Simulation summary

r2SCAN+rVV10 gives a free-standing (100) film of 6 cation layers cut from polar orthorhombic (Pca21) Hf0.5Zr0.5O2 (polar axis c, Hf and Zr in alternate planes, 1×2 cell, bare, doped with 1 Ta for Hf and 1 N for O per 51 Å² cell, dopants in the second cation layer at the face with the lower vacuum level before doping) (remark: not checked against measurements; the doped film is only metastable) a nearest Ta–N separation of 1.94 Å and an average change in host bond vectors far from the dopant sites of 0.01 Å.